DFT results

Q: What does DFT-r2SCAN give for MnP-type NiSi with As substituted on Si sites at the (111) twin boundary (lowest-energy site, one solute atom per 1.14 nm²)?
A: The shortest As-Ni distance from the solute is 2.34 Å, the shortest As-Si distance from the solute is 2.67 Å and the Voronoi volume of the As solute is 13.2 Å³.